HSE06 run on Cd5OSe4 (I-4m2, tetragonal), lattice fixed to that of Cd5OS4 finished: calculated smallest direct gap = 1.445 eV
HSE06 run on Y2Ga (I4/mcm, tetragonal) (remark: doubtful: it includes the strain energy of another functional's geometry) finished: formation energy = -0.47 eV per atom
PET-OMAD-S (machine-learned potential) run on AgPS (Pnma, orthorhombic), (001)-plane biaxial strain: +2.4%, cell clamped out of plane (remark: without LO-TO splitting) finished: highest zone-center phonon frequency = 487 cm⁻¹
MS0 run on Au3Al (P63/mmc, hexagonal) finished: density of states within about 0.2 eV of the Fermi level = 0.295 states/eV per atom
r²SCAN run on VGe2I6 (C2/m, monoclinic) finished: largest spin moment on one atom = 2.648 μB
GGA-PBEsol run on PbCrF6 (R-3), on the lattice of PbMoF6 finished: density of states within about 0.2 eV of the Fermi level = 0.995 states/eV per atom, spin polarisation near the Fermi level = 100 %
HSE06 run on CuSc2O (R3m, rhombohedral), +1.5% equibiaxial strain in (0001) (remark: without LO-TO splitting) finished: highest zone-center phonon frequency = 334 cm⁻¹
TM run on Mg2ZnO3 (I4/mmm, tetragonal), under uniaxial strain of +1.6% in the [001] direction finished: volume = 9.6 Å³ per atom
r2SCAN+D3(BJ) run on HfZrSnTe6 (P312, trigonal) finished: lowest optical phonon at the zone centre (negative if imaginary) = 36.02 cm⁻¹
WC run on Sr2Li2SiGe (P4mm) finished: volume = 24.0 Å³ per atom
vdW-DF-cx run on KNbO2 (R3m, rhombohedral) finished: formation energy = -2.37 eV per atom
PET-OMat-S+D3(BJ) (machine-learned potential) run on W2MoS6 (Cm) finished: lowest optical phonon at the zone centre (negative if imaginary) = 109.6 cm⁻¹
r²SCAN run on CsCaScF6 (P-6, hexagonal) finished: volume = 13.8 Å³ per atom
GGA-PBEsol run on Ca4PAsI2 (P2/m, monoclinic) finished: formation energy = -1.51 eV per atom
r²SCAN run on CdIn2SnO6 (R3) finished: volume = 12.8 Å³ per atom
MACE-MPA-0 (machine-learned potential) run on Y4LiZn (P4/mmm, tetragonal) finished: lowest optical phonon at the zone centre (negative if imaginary) = 63.23 cm⁻¹
GGA-PBEsol run on CdSc3Ag2 (P4/mmm) (remark: without LO-TO splitting) finished: highest zone-center phonon frequency = 216 cm⁻¹
PET-MAD-S 1.6 (machine-learned potential) run on V2CuGa (Pmmm, orthorhombic) (remark: without LO-TO splitting) finished: highest zone-center phonon frequency = 300 cm⁻¹
GGA-PBEsol run on Ba2TaNO3 (Cmcm, orthorhombic) finished: bulk modulus = 120 GPa
HSE03 run on Sn2Ge5Pb (R3m, rhombohedral) finished: density of states within about 0.2 eV of the Fermi level = 0.082 states/eV per atom
PET-MAD-S 1.6 (machine-learned potential) run on NaK2Br3 (I4/mmm) finished: bulk modulus = 17 GPa
HSE06 run on Zr2BiSb (R3m, rhombohedral), under uniaxial strain of -1.5% in the [0001] direction finished: calculated band gap = 0.00 eV
WC run on NbGaF6 (P312, trigonal) (remark: doubtful: it includes the strain energy of another functional's geometry) finished: formation energy = -2.75 eV per atom
v2-sregTM run on Ca2Ag3Au (R-3m, rhombohedral), lattice fixed to that of Ca2Pd3Au finished: density of states within about 0.2 eV of the Fermi level = 0.603 states/eV per atom
LDA run on CaF2 (calcium fluoride) (Fm-3m, cubic), +2% equibiaxial strain in (110) finished: energy relative to the unstrained cell = 5.181 meV/atom, mean in-plane stress, positive in tension = 3.131 GPa
rSCAN run on Mg2Si (Fm-3m), -1.5% biaxial strain in the (110) plane finished: calculated band gap = 0.26 eV [experimental value: unstrained Mg2Si (cubic, Fm-3m): band gap = 0.77 eV]
HSE06 run on CaSc2Pd3 (P4/mmm, tetragonal) finished: density of states within about 0.2 eV of the Fermi level = 0.490 states/eV per atom
vdW-DF2 run on Na3TaS2Se2 (Fmm2, orthorhombic) finished: lowest optical phonon at the zone centre (negative if imaginary) = 72.67 cm⁻¹
HSE06 run on CuV2O6 (copper metavanadate) (P-1, triclinic), under uniaxial strain of -0.5% in the [001] direction finished: volume = 13.1 Å³ per atom
LDA run on Cd4ZnSeTe4 (I-4m2), -2.25% biaxial strain in the (001) plane finished: calculated smallest direct gap = 0.616 eV
r2SCAN+D3(BJ) run on WRu (Pmma, orthorhombic) finished: density of states within about 0.2 eV of the Fermi level = 0.983 states/eV per atom, mean Fermi velocity = 3.959 10⁵ m/s
r²SCAN run on Zr2Ge (I4/mcm, tetragonal) finished: volume = 20.0 Å³ per atom